Computed values

intermediate of the gas-phase ligand exchange Ti(N(CH3)2)4 + SiH2Cl2 → Ti(N(CH3)2)3Cl + SiH2ClN(CH3)2, spin singlet, new bonds made and old ones not yet broken, off-path by ωB97X-D3(BJ) → length of the Ti–N bond that is cleaved in the reaction 2.11 Å, Mayer bond order for the titanium–nitrogen bond that undergoes cleavage in the reaction 0.52, length of the Si–Cl bond that is cleaved in the reaction 2.14 Å, Mayer bond order for the silicon–chlorine bond that undergoes cleavage in the reaction 0.87, Ti-Cl bond distance (bond that forms during the reaction) 2.73 Å, titanium-chlorine bond order from Mayer analysis for the bond that the reaction forms 0.36
amorphous TiSi2O6, reaction Ti-O + H2O → Ti-OH + H-O of one molecule with one Ti-O bond, at one 2.18 Å bond picked for a low transition state and for a low product, with the attacked Ti bonded to 6 O, and the leaving O to 3 Ti at angles of 92° and 98° to the bond by r2SCAN+rVV10 (remark: a learned potential made the glass; other bonds change too) → ΔE$_{ZPE}$ (free gas + empty glass → pre-reactive complex) 0.14 eV, zero-point correction to E$_{TS}$, with the free gas and the empty glass as reference 0.01 eV, ΔZPE of reaction (vs. free molecule + bare glass) 0.12 eV
ligand redistribution HfCl$_4$(g) + Al(CH$_3$)$_3$(g) → Hf(CH$_3$)Cl$_3$(g) + Al(CH$_3$)$_2$Cl(g) by collision-limit rate theory on ωB97M-V//ωB97X-D3(BJ) (remark: not checked against measurements; no saddle was found, and the real rate may be far lower) → log10 per-collision reaction probability (upper bound, 100 °C, high-pressure limit) -0.5, log10 per-collision reaction probability (upper bound, 200 °C, high-pressure limit) -0.3, log10 per-collision reaction probability (upper bound, 300 °C, high-pressure limit) -0.2, log10 per-collision reaction probability (upper bound, 400 °C, high-pressure limit) -0.1
F_O in amorphous In-Ga oxide (In:Ga = 1:1), E$_F$ at the conduction band edge, referenced to half the total energies of F$_2$ and O$_2$ by r²SCAN (remark: a learned potential made the glass; not checked against measurements; some sites trap no further electrons; some of its traps are shallow in r2SCAN, and may ionise in a larger cell) → std. dev. of formation energy over sites, q = -1 0.56 eV
the reaction Rh(PF3)2* → Rh(PF3)* + PF3* on Rh(111) by harmonic transition-state theory on rev-vdW-DF2 (remark: this method missed its lab check on barriers; an earlier saddle may be higher) → 200 °C forward rate constant, log10(k/s⁻¹) 11.9, 300 °C forward rate constant, log10(k/s⁻¹) 12.0, 400 °C forward rate constant, log10(k/s⁻¹) 12.1, log10 of the reverse rate coefficient in s⁻¹ per surface site at 300 °C, for unit coverages of the reacting species 11.4
the reaction H2O* → OH* + H* on Ru(0001) precovered with 7.9 O per nm², 1.02 nm² cell by RPBE//rev-vdW-DF2 (remark: not checked against measurements) → reaction energy for separately adsorbed reactants and products 0.71 eV
a-InGaZnO$_4$ (cooling rate 270 K/ps), O atom (bonded to 1 In, 1 Ga and 2 Zn; 3.48 Å from the defect) at interstitial H (charge -1; as H on metal; nearest metals Zn at 1.7 Å, In at 2.0 Å, Zn at 2.1 Å, Ga at 2.7 Å and Ga at 3.4 Å) by LAK on r2SCAN geometries (remark: such values missed their lab check; a learned potential made the glass; usually not the lowest form at this charge) → oxygen-17 quadrupolar coupling C_Q -2.15 MHz
self-standing TiO$_2$(001) film of 6 cationic layers derived from the bulk brookite structure, indexed with a = 9.2 Å, b = 5.4 Å, c = 5.1 Å, clean slab biaxially strained by -2% by r2SCAN+rVV10 (remark: the same calculation in HSE06 missed its lab check; the k-mesh can miss a band edge) → IP (bulk VBM, average of both sides) 7.54 eV
cubic NiSbSe (P2$_1$3, cubic), r2SCAN-relaxed structure by PBEsol + Boltzmann transport with a constant relaxation time (remark: the same calculation in r2SCAN missed its lab check on Hall coefficients for a constant mean free path; the mean Hall coefficient's sign depends on the scattering that is assumed) → ordinary low-field Hall coefficient R$_H$ at 295 K (negative for electrons) -4.29 ×10⁻¹⁰ m³/C
cyclo[C(CH2)CCHCHCH] adsorbed on Si-terminated ZrSi2(021) (axes c < a < b) by r2SCAN+rVV10//rev-vdW-DF2 (remark: the same calculation in rev-vdW-DF2 missed its lab check) → formation energy referenced to gas-phase CH$_4$ and H$_2$ 6.40 eV
one Au adatom on free-standing monolayer h-BN with a four-atom hole (one N and its three neighbours) whose 6 rim atoms are replaced by O by RPBE on r2SCAN+rVV10 geometries (remark: not checked against measurements) → penetration barrier through the sheet from the landing site 1.59 eV
monoclinic Ta$_2$PdSe$_6$ (C2/m, monoclinic), r2SCAN-relaxed structure, b < c < a by HSE06 + Boltzmann transport with a constant mean free path (remark: the same calculation in r2SCAN missed its lab check; without dispersion, so weakly bound layers or chains may lie too far apart; the mean Hall coefficient's sign depends on the scattering that is assumed; so anisotropic that a polycrystal's value can lie far from the mean; numerically unsure, as it hardly conducts in one direction) → directional mean of the ordinary Hall coefficient for ω$_{cτ}$ ≪ 1 at 295 K (R$_H$ < 0 for electrons) -85.1 ×10⁻¹⁰ m³/C
orthorhombic IrSi (iridium monosilicide) (Pnma, orthorhombic), random distribution of silicon vacancies, 12.0 defects per 100 lattice sites, i.e. 24% of the Si sublattice, static lattice, directionally averaged by r2SCAN + Kubo-Greenwood on PBEsol geometries (remark: not checked against measurements; part may come from the host's own distortion; a cell changed shape, which a film might not allow) → residual electrical resistivity 189 μΩ cm, residual electrical resistivity normalized by defect concentration 16 μΩ cm per % of sites
gaseous RhHCl, name: chlorohydridorhodium by B2GP-PLYP-D3(BJ)//ωB97X-D3(BJ) (remark: not checked against measurements) → IP_vert 9.39 eV, IP_ad (cation rearranges during geometry optimization) 7.96 eV, adiabatic electron affinity (EA_a) 2.19 eV
normal Al-O bond near the interface of a-HfO$_2$ on a-Al$_2$O$_3$, 1.3 Å into the amorphous Al2O3 from interface 1, total charge 0, reaction: Al-O + H2 → Al-H + H-O by r²SCAN (remark: one path at one site in one model; the bonds that change differ from those named; not checked against measurements) → relative energy of the initial state (zero: separated neutral site and H$_2$ gas molecule) 0.83 eV, transition-state energy relative to the isolated neutral site and gas-phase H$_2$ 2.17 eV, energy change from the isolated neutral site and gaseous H$_2$ to the final state 1.82 eV
bare (100) face of Si with tilted dimers in p(2×2) periodicity, one impact of a neutral 15 eV Ar atom, projectile launched perpendicular to the surface, aimed to miss top-layer silicon by 1.79 Å and silicon 1.4 Å deep by 0.84 Å, 0 K substrate, depths taken from the highest host atom, negative above it by r2SCAN molecular dynamics (remark: one trajectory, not a mean) → instantaneous slab kinetic energy (t = 204.1 fs) 4.54 eV, instantaneous slab kinetic energy (t = 288.1 fs) 5.15 eV